DFT results

We ran LAK on r²SCAN geometries on an O atom (bonded to 1 In and 2 Zn; 3.14 Å from the defect) at an O vacancy (charge +2; the missing O was bonded to 2 In, 1 Ga and 1 Zn; nearest metals In at 2.3 Å, In at 2.3 Å, Zn at 2.5 Å, Ga at 2.9 Å and Ga at 3.2 Å) in amorphous InGaZnO4 (remark: such values missed their lab check; a learned potential made the glass) and found that its quadrupole coupling C_Q of ¹⁷O is 4.81 MHz.
We ran DFT-r2SCAN on a Zn atom (with a share of the trapped electrons; neighbours O at 1.94, 2.02 and 2.02 Å; nearest metal In at 2.66 Å; 1.62 Å from the defect) at an O vacancy (charge 0; the missing O was bonded to 1 In, 1 Ga and 2 Zn; nearest metals Zn at 1.6 Å, In at 1.9 Å, Zn at 2.3 Å, Ga at 2.5 Å and Zn at 3.2 Å) in In-Ga-Zn oxide (amorphous, 1:1:2 metal atomic ratio) (remark: such values missed their lab check; a learned potential made the glass; it may ionize in a larger cell; includes a lasting rearrangement of the glass; the sign means little, as η is near 1) and found that its quadrupole coupling C_Q of ⁶⁷Zn is 14.4 MHz and its field-gradient asymmetry η is 0.94.
We ran DFT-HSE06 on Rh on Al's site in α-Al2O3 (R-3c) (in its lowest form at each charge) (remark: not checked against measurements) and found that its transition level above valence band (+1/0) is 1.60 eV, its pressure coefficient of the transition level's height above the valence band (+1/0) is 1 meV/GPa and its pressure coefficient of the transition level's depth below the conduction band (+1/0) is 50 meV/GPa.
We ran DFT-r2SCAN on a Cr interstitial in magnesium oxide (MgO) (Fm-3m) and found that its distance from the Cr atom to its nearest neighbour, O (charge +3) is 1.90 Å, its distance from the Cr atom to its nearest neighbour, O (charge +2) is 1.91 Å, its distance from the Cr atom to its nearest neighbour, O (charge +1) is 1.91 Å and its distance from the Cr atom to its nearest neighbour, O (charge 0) is 1.88 Å.
We ran RPBE on r²SCAN geometries on the four-layer hexagonal inclusion on (111) in Ag (Fm-3m) (both faces together) (remark: not checked against measurements) and found that its fault energy is 25.5 mJ/m².
We ran DFT-HSE06 on the F-F pair (F_O–F_O) in alpha-quartz SiO2 (in its lowest form at each charge) (remark: the pair may not be bound; not checked against measurements) and found that its lowest principal value of the elastic dipole (positive if it expands the crystal) (charge +2, Fermi level at the valence band top) is -8.6 eV, its middle principal value of the elastic dipole (positive if it expands the crystal) (charge +2, Fermi level at the valence band top) is -3.3 eV and its highest principal value of the elastic dipole (positive if it expands the crystal) (charge +2, Fermi level at the valence band top) is 1.3 eV.
We ran rev-vdW-DF2 on the reaction H2* → 2 H* on Ru(0001) precovered with 1.9 PhEt per nm² (1.59 nm² cell, PhEt: ethylbenzene) (remark: not checked against measurements; an adsorbed state may be short-lived) and found that its reaction energy (each species adsorbed separately) is -0.66 eV.
We ran transition-state theory on ωB97M-V//r²SCAN+rVV10 on the reaction [C2H3O2]* + Mo(NtBu)2(NMe2)2 → NMe2* + [C2H3O2]Mo(NtBu)2(NMe2) (Mo(NtBu)2(NMe2)2 = bis(tert-butylimido)bis(dimethylamido)molybdenum) at a full inhibitor layer of acetic acid (bound by AcOH + NH2* → C2H3O2* + NH3; 4.3 per nm²) on a-Si3N4 with 4.3 NH2/nm² and 4.3 NH/nm² (1.16 nm² cell, gas at 10 Pa) (remark: not checked against measurements; an unconfirmed saddle; crowded by its periodic images; its edge-sharing tetrahedra may be unusually reactive; one patch of a glass that a learned potential made; other bonds change too; the slab has a lower form; with estimated vibrations) and found that its log10 of the rate constant of the reaction from the adsorbed state in s⁻¹ (250 °C) is -10.7.
We ran transition-state theory on rev-vdW-DF2//r²SCAN+rVV10 on the reaction [C2H5O]* + HfCp2Me2 → Me* + [C2H5O]Hf(C5H5)2Me (HfCp2Me2 = bis(cyclopentadienyl)dimethylhafnium) at a full inhibitor layer of ethanol (bound by EtOH → C2H5O* + ½ H2; 6.7 per nm²), less one molecule per cell, on bare W(110) surface (1.48 nm² cell, gas at 10 Pa) (remark: not checked against measurements; a higher saddle may lie on the way; an inhibitor lifts off the surface, over an unknown barrier; from a constrained structure, not a true saddle; includes a rearrangement of the surface; the reference layer relaxed to a lower form; the separated products may be too high; the top may be a constrained point on the way into the layer; with estimated vibrations) and found that its log10 of the net rate per site in s⁻¹, ignoring competing reactions (150 °C) is -24.3, its log10 of the net rate per site in s⁻¹, ignoring competing reactions (250 °C) is -20.4 and its log10 of the net rate per site in s⁻¹, ignoring competing reactions (350 °C) is -17.8.
We ran rev-vdW-DF2 on Al(CH3CH(CH2)CH3)2* + IrCl(CO)3* → Al(CH3CH(CH2)CH3)2Cl* + Ir(CO)3* on the Al/Ir-terminated IrAl(110) surface (remark: this method missed its lab check; only an estimate, as no saddle converged; the top lies below the separated reactants or products) and found that its activation barrier from the separately adsorbed reactants is -0.04 eV.
We ran transition-state theory with Eckart tunneling on ωB97M-V//ωB97X-D3(BJ) on the gas-phase ligand exchange MoO2F2 + SiH2Cl2 → MoH(O)2F + SiHCl2F (remark: not checked against measurements) and found that its log10 of the reaction probability per collision (100 °C, high-pressure limit) is -15.1, its log10 of the reaction probability per collision (200 °C, high-pressure limit) is -13.1, its log10 of the reaction probability per collision (300 °C, high-pressure limit) is -11.8 and its log10 of the reaction probability per collision (400 °C, high-pressure limit) is -10.9.
When the gas-phase dissociative electron attachment e⁻ + EtC≡CEt → CH3CHCCCH2CH3 + H⁻ (parent molecule: 3-hexyne) is calculated with CCSD(T)//ωB97X-D3(BJ) (remark: not checked against measurements), the thermochemical threshold energy at 0 K is 3.02 eV.